DFT results

- Si substituting for Al at the Σ5 (210)[001] symmetric tilt grain boundary in CsCl-type NiAl, substituting on the most open Al site, one solute atom per 0.73 nm²: r2SCAN (remark: not checked against measurements) segregation energy from a substitutional site in bulk NiAl (negative if bound) -0.26 eV
- CH3Cl adsorbed on Sc/Si-terminated ScSi(010) (axes c < a < b): RPBE//rev-vdW-DF2 (remark: the same calculation in rev-vdW-DF2 missed its lab check on binding energies; the program warned about an electronic state) harmonic free energy of adsorption at 10 Pa (200 °C) 0.92 eV, harmonic free energy of adsorption at 10 Pa (300 °C) 1.12 eV, harmonic free energy of adsorption at 10 Pa (400 °C) 1.33 eV